Simulation summary

Compound	Case	Functional	Remark	Result
MoO$_{2}$Cl$_{2}$ adsorbate on the clean (110) surface of tungsten	adsorbed without dissociation, 0.88/nm²	r2SCAN+rVV10	partly dissociated, with a bond stretched by over 18%; at best metastable, as a reacted form is lower in r2SCAN+rVV10	shortest bond from adsorbate Cl to surface W 2.54 Å; shortest bond from adsorbate Mo to surface W 2.36 Å; shortest bond from adsorbate O to surface W 2.06 Å; largest change in Mo-O bond length on adsorption 0.437 Å; largest change in Mo-Cl bond length on adsorption 0.383 Å
TiCl$_{4}$ adsorbed on the clean m-WO$_{3}$(001) surface	adsorbed without dissociation, 0.92/nm²	r2SCAN+rVV10	-	shortest bond from adsorbate Cl to surface W 2.90 Å; shortest bond from adsorbate Ti to surface O 2.03 Å; largest change in Ti-Cl bond length on adsorption 0.145 Å
atomic Cl adsorbed on bare tetragonal W2N(001), of the β-Mo2N type	coverage 0.68 per nm²	RPBE	the surface is metastable, as it has a lower form	shortest bond from adsorbate Cl to surface W 2.57 Å